With GGA-PBEsol, we obtain for an SnS-type monolayer of GeSe (at +1% biaxial strain, relaxed from a polar start) (remark: not checked against measurements) a σ_2D along the armchair direction (tensile > 0) of 0.51 N/m and a σ_zigzag (2D, tension positive) of 0.77 N/m.
With r2SCAN+rVV10, we obtain for monolayer SnSe (SnS type) (at -2% strain along the armchair axis with the other axis held, relaxed from a polar start) (remark: not checked against measurements) a σ_2D along the armchair direction (tensile > 0) of -0.41 N/m and a σ_zigzag (2D, tension positive) of -0.42 N/m.
Calculations on monolayer GeS (SnS type) (at +2% strain along the armchair axis with the other axis held, relaxed from a polar start) with r²SCAN (remark: not checked against measurements) yield a σ_2D along the armchair direction (tensile > 0) of 0.31 N/m and a σ_zigzag (2D, tension positive) of 0.30 N/m.
With r²SCAN, we obtain for 2D SnS (monolayer, SnS prototype) (at -2% biaxial strain, relaxed from a polar start) (remark: not checked against measurements) a σ_2D along the armchair direction (tensile > 0) of -0.63 N/m and a σ_zigzag (2D, tension positive) of -1.21 N/m.
With r2SCAN+rVV10, we obtain for an SnS-type monolayer of SnTe (at -2% strain along the armchair axis with the other axis held, relaxed from a polar start) (remark: not checked against measurements) a σ_2D along the armchair direction (tensile > 0) of -0.53 N/m and a σ_zigzag (2D, tension positive) of -0.40 N/m.